DFT results

[r2SCAN] BaB2S6 in Cmce, at 600 K: heat-carrier mean free path (median) = 3.3 nm, median speed of heat-carrying phonons = 1.8 km s⁻¹, τ_median of heat-conducting phonons = 1.6 ps
[r2SCAN] monoclinic KNpN₂ (potassium neptunium nitride) in C2/m, calculated at 600 K: heat-carrier mean free path (median) = 11 nm, median speed of heat-carrying phonons = 2.6 km s⁻¹, τ_median of heat-conducting phonons = 4.1 ps